According to GGA-PBEsol, BeAg2SiSe4 in I-4, No. 82 has a hole mass (harmonic mean over directions) of 0.338 m_e, a shear modulus (Hill average) of 20.10 GPa, a Young's modulus (Hill average) of 54.74 GPa, an elastic constant C11 of 91.07 GPa, an elastic constant C12 of 58.45 GPa and an elastic constant C13 of 55.61 GPa.
According to SevenNet-l3i5 (machine-learned potential), intermetallic LaPdGa6 in P4/mmm, No. 123 has a formation energy of -0.53 eV/atom.
In experiments on unstrained CdS (wurtzite, zincblende), the band gap is 2.42 eV (300 K, direct). According to PBEsol+D3(BJ)+SOC, NaCl-type cadmium sulphide (uniaxial [110] strain of +1%) (remark: doubtful: the gap is so narrow that the bands may be crossed or inverted) has a calculated band gap of 0.06 eV.
According to MS-PBEl, intermetallic Mg3PtAu2 in P4/mmm, No. 123 has a density of states within about 0.2 eV of the Fermi level of 0.291 states/eV per atom.